Within r2SCAN, an O atom (bonded to 1 Ga and 2 Zn at 1.86 to 1.95 Å) in amorphous InGaZnO4 of low density (5.53 g/cm³) (defect-free, quenched sample 5) (remark: such values missed their lab check; a learned potential made the glass) is found to have a ¹⁷O quadrupolar coupling constant C_Q of 3.48 MHz and a quadrupole asymmetry parameter η of 0.53.